Simulation summary

With DD-RSH-CAM, we obtain for Y on Si's site in α-quartz SiO2 [P3221] (remark: a charge may not be stable; the host's gap may be too wide; this method missed its lab check) a (0/−1) CTL above the VBM of 3.94 eV and a (0/−1) CTL below the CBM of 6.98 eV.
With G0W0@r²SCAN + r²SCAN relaxation energies, we obtain for yttrium-site tungsten (W_Y) in Al3YN4 [Cm] (alloy with an ordered atomic arrangement) (remark: spin-orbit coupling matters here, and is left out; less sure for a partly filled d or f shell; an unsure finite-size correction; the host's gap may be too narrow; not converged with the cell's size; not checked against measurements) a (+3/+2) CTL above the VBM of 1.64 eV.
With r²SCAN with HSE06 band edges, we obtain for interstitial silver (Ag_i) in B-Ta2O5 (remark: a lower state may be missing; less sure for a partly filled d or f shell; an unsure finite-size correction; the carriers may be the host's own; a charge may not be stable; the host's gap is unsure) a (+5/+4) CTL above the VBM of 0.46 eV and a (+5/+4) CTL below the CBM of 4.28 eV.
With DD-r²SCAN, we obtain for a complex of hafnium-site zirconium and a vacant oxygen site (Zr_Hf–Va_O) in monoclinic HfO2 [P21/c] (4-fold Hf-coordinated O site, mean distance 2.20 Å, total magnetic moment 0 μB for q = 0 and 1 μB for q = -1) a (0/−1) CTL above the VBM of 5.62 eV and a (0/−1) CTL below the CBM of 0.96 eV.
With r²SCAN, we obtain for substitutional rhodium (Rh_C) in diamond (C) (most stable geometry for each charge state) a (+1/0) CTL above the VBM of 2.46 eV, a ∂(ε(+1/0) − E_VBM)/∂P of 3 meV/GPa and a pressure coefficient of the depth of the (+1/0) charge transition level below the conduction band edge of 2 meV/GPa.
Calculations on Se on W's site in free-standing monolayer WSe2 (2H) under 2% biaxial tension with HSE (remark: such values missed their lab check) yield a (+1/0) CTL above the VBM of 0.20 eV, a (+1/0) CTL below the CBM of 1.59 eV, a (+1/0) charge transition level relative to the vacuum level of -5.36 eV, a (0/−1) CTL above the VBM of 1.33 eV, a (0/−1) CTL below the CBM of 0.46 eV and a (0/-1) charge transition level relative to the vacuum level of -4.23 eV.
Calculations on Ru_i in a-SiOCN:H (11% H) (mean over the most stable site of each cell) with HSE06 on r²SCAN geometries (remark: not checked against measurements; the glass is a bond-switching model; inside a band) yield a (+3/+2) CTL above the VBM of -0.34 eV.
Calculations on a vacant carbon site (Va_C) in 4H-SiC [P63mc] (C(k) site, total magnetization 1 μ_B (q = -1) and 0 μ_B (q = -2)) with HSE (remark: one charge is never the lowest (negative U); this level is far from its measurements) yield a (−1/−2) CTL above the VBM of 2.73 eV and a (−1/−2) CTL below the CBM of 0.41 eV.
With DD-r²SCAN, we obtain for interstitial boron (B_i) in c-Si (M_tot = 1 μ_B at q = 0, M_tot = 0 μ_B at q = -1) (remark: one charge is never the lowest (negative U)) a (0/−1) CTL above the VBM of 0.81 eV and a (0/−1) CTL below the CBM of 0.34 eV. In experiments on Si (Fd-3m), the defect level below the conduction band is 0.45 eV (for B, interstitial B, acceptor (-/0), negative-U, two-electron emission, DLTS) and the defect level below the conduction band is 0.37 eV (single crystal, for B, acceptor, (-/0), interstitial boron, negative-U centre, electron-irradiated, DLTS and ESR).
With HSE, we obtain for boron-site phosphorus (P_B) in Al7BN8 [Cm] (alloy with an ordered atomic arrangement) (remark: the host's gap may be too narrow) a (+2/0) CTL above the VBM of 3.33 eV, a (+2/0) CTL below the CBM of 1.72 eV, a (0/−2) CTL above the VBM of 4.01 eV and a (0/−2) CTL below the CBM of 1.04 eV.
Calculations on Na on Si's site in alpha-Si3N4 [P31c] (on the 6c site with 4 N neighbours at a mean 1.74 Å) with G0W0@r²SCAN + r²SCAN relaxation energies (remark: an unsure finite-size correction; the host's gap may be too narrow; not converged with the cell's size; not checked against measurements) yield a (−2/−3) CTL above the VBM of 3.44 eV.
With r²SCAN, we obtain for a substitutional nitrogen impurity (N_O) in amorphous In2O3 (on a threefold-coordinated O site with In neighbors at 2.04, 2.05 and 2.10 Å in the pristine host) (remark: a learned potential made the glass; not checked against measurements, and a related check on crystals missed; one site in one model; may include the glass's own relaxation) a (+1/−1) CTL above the VBM of 1.29 eV.
Calculations on Mo_ad on the Se-terminated surface of free-standing monolayer MoSSe (Janus 2H) with dielectric-dependent range-separated hybrid r²SCAN (remark: the same atoms are lower as another defect; such values missed their lab check) yield a (+1/0) CTL above the VBM of 1.20 eV, a (+1/0) CTL below the CBM of 1.39 eV, a (+1/0) charge transition level relative to the vacuum level of -5.14 eV, a (0/−1) CTL above the VBM of 2.74 eV, a (0/−1) CTL below the CBM of -0.15 eV and a (0/-1) charge transition level relative to the vacuum level of -3.59 eV.
Calculations on sulfur-site germanium (Ge_S) in wurtzite CdS with r²SCAN+rVV10 with HSE06 band edges (remark: an unsure finite-size correction) yield a (+4/+2) CTL above the VBM of 0.63 eV and a (+4/+2) CTL below the CBM of 1.60 eV.
Calculations on interstitial molybdenum (Mo_i) in B4 ZnO with DD-RSH-CAM (remark: a lower state may be missing; the guest may have taken a host atom's site; less sure for a partly filled d or f shell; an unsure finite-size correction; the host's gap may be too wide; this method missed its lab check) yield a (+6/+5) CTL above the VBM of 0.96 eV and a (+6/+5) CTL below the CBM of 2.98 eV.
With DD-RSH-CAM + a hydrogenic model with r²SCAN's band mass, we obtain for interstitial molybdenum (Mo_i) in FeSi-type RuSi (remark: an unsure finite-size correction; a lower state may be missing; spin-orbit coupling matters here, and is left out; less sure for a partly filled d or f shell; a level near a band edge may be too shallow; this method missed its lab check) a (+2/+1) CTL above the VBM of 0.42 eV, a (+2/+1) CTL below the CBM of 0.04 eV, a (+1/0) CTL above the VBM of 0.46 eV and a (+1/0) CTL below the CBM of 0.01 eV.
Calculations on gallium-site ruthenium (Ru_Ga) in hexagonal GaN (total spin moment of 3 μB in the 0 charge state and 4 μB in the -1 charge state, with a metastable structure in the 0 charge state) with HISS (remark: a lower electronic state was found; the spin is unsure; this method missed its lab check) yield a (0/−1) CTL above the VBM of 2.60 eV and a (0/−1) CTL below the CBM of 1.46 eV.
With HSE, we obtain for Ca on Mo's site in 2H-MoS2 [P63/mmc] (remark: the carriers may be the host's own) a (−1/−2) CTL above the VBM of 0.79 eV and a (−1/−2) CTL below the CBM of 0.66 eV.
With HSE06 + a hydrogenic model with r²SCAN's band mass, we obtain for tin-site phosphorus (P_Sn) in alpha-SnO [P4/nmm] (remark: an unsure finite-size correction; this method missed its lab check) a (+1/0) CTL above the VBM of 0.33 eV and a (+1/0) CTL below the CBM of 0.01 eV.
Calculations on scandium-site antimony (Sb_Sc) in Al7ScN8 [Cm] (alloy with an ordered atomic arrangement) with HSE (remark: a charge may not be stable; the host's gap may be too narrow) yield a (0/−1) CTL above the VBM of 4.85 eV, a (0/−1) CTL below the CBM of 0.52 eV, a (−1/−2) CTL above the VBM of 5.02 eV and a (−1/−2) CTL below the CBM of 0.35 eV.
With DD-r²SCAN, we obtain for a germanium interstitial (Ge_i) in zinc-blende SiGe [F-43m] (ordered compound, not a random alloy, M_tot(q = +2) = 0 μB, M_tot(q = +1) = 1 μB) (remark: one charge is never the lowest (negative U)) a (+2/+1) CTL above the VBM of 0.73 eV and a (+2/+1) CTL below the CBM of 0.36 eV.
Calculations on Zr_Mo–V_Se complex in free-standing monolayer 2H-MoSe2 with dielectric-dependent range-separated hybrid r²SCAN (remark: such values missed their lab check) yield a (−1/−2) CTL above the VBM of 1.80 eV, a (−1/−2) CTL below the CBM of 0.64 eV and a (-1/-2) charge transition level relative to the vacuum level of -4.19 eV.
With r²SCAN with HSE06 band edges, we obtain for tin-site magnesium (Mg_Sn) in tetragonal rutile SnO2 (remark: the host's gap may be too narrow; the carriers probably lie mostly on the host's atoms) a (−1/−2) CTL above the VBM of 1.57 eV and a (−1/−2) CTL below the CBM of 1.29 eV.
With HSE, we obtain for a complex of phosphorus-site nitrogen and interstitial hydrogen (N_P–H_i) in zinc-blende InP (most stable geometry for each charge state) a (+1/0) CTL above the VBM of 1.30 eV, a ∂(ε(+1/0) − E_VBM)/∂P of -11 meV/GPa and a pressure coefficient of the depth of the (+1/0) charge transition level below the conduction band edge of 100 meV/GPa.
Calculations on Zn on Ge's site in free-standing monolayer GeSe (puckered) with dielectric-dependent range-separated hybrid r²SCAN (remark: the defect holds the carrier little better than the perfect sheet does; an unsure charge correction; such values missed their lab check) yield a (−1/−2) CTL above the VBM of 2.28 eV, a (−1/−2) CTL below the CBM of 0.37 eV and a (-1/-2) charge transition level relative to the vacuum level of -3.23 eV.
Calculations on interstitial N in HfZrO4 [P21] (an ordered alloy) with G0W0@r²SCAN + r²SCAN relaxation energies (remark: a lower state may be missing; the host's gap may be too narrow; not converged with the cell's size; not checked against measurements) yield a (+3/+1) CTL above the VBM of 1.47 eV, a (+1/0) CTL above the VBM of 2.39 eV and a (0/−1) CTL above the VBM of 2.90 eV.
With r²SCAN, we obtain for a complex of aluminum-site yttrium and a vacant aluminum site (Y_Al–Va_Al) in 2H-AlN (M_tot = 3 μ_B at q = 0, M_tot = 2 μ_B at q = -1) (remark: the spin is unsure; this method missed its lab check) a (0/−1) CTL above the VBM of 1.14 eV and a (0/−1) CTL below the CBM of 3.76 eV.
With HSE, we obtain for molybdenum-site phosphorus (P_Mo) in 2H-MoTe2 (remark: this method missed its lab check) a (+1/0) CTL above the VBM of 0.17 eV, a (+1/0) CTL below the CBM of 1.04 eV, a (0/−1) CTL above the VBM of 0.64 eV and a (0/−1) CTL below the CBM of 0.57 eV.
Calculations on interstitial carbon (C_i) in beta-Ga2O3 [C2/m] (total spin moment of 1 μB in the +3 charge state and 0 μB in the +2 charge state, with a metastable structure in the +2 charge state) with HSE (remark: one charge is never the lowest (negative U)) yield a (+3/+2) CTL above the VBM of 2.23 eV and a (+3/+2) CTL below the CBM of 1.98 eV.
With r²SCAN with HSE06 band edges + a hydrogenic model with r²SCAN's band mass, we obtain for interstitial magnesium (Mg_i) in WO3 [P21/c] (remark: a lower state may be missing; the host's gap is unsure) a (+2/+1) CTL above the VBM of 3.05 eV, a (+2/+1) CTL below the CBM of 0.05 eV, a (+1/0) CTL above the VBM of 3.09 eV and a (+1/0) CTL below the CBM of 0.01 eV.
With r²SCAN+rVV10 + SOC, we obtain for a vacancy of B beside a vacancy of N in free-standing monolayer h-BN (remark: such values missed their lab check) a (+1/0) CTL above the VBM of -0.78 eV, a (+1/0) charge transition level relative to the vacuum level of -6.83 eV, a (0/−1) CTL above the VBM of 2.32 eV and a (0/-1) charge transition level relative to the vacuum level of -3.73 eV.
With DD-RSH-CAM, we obtain for titanium-site lead (Pb_Ti) in rutile (TiO2) (remark: spin-orbit coupling matters here, and is left out) a (0/−2) CTL above the VBM of 3.11 eV and a (0/−2) CTL below the CBM of 0.97 eV.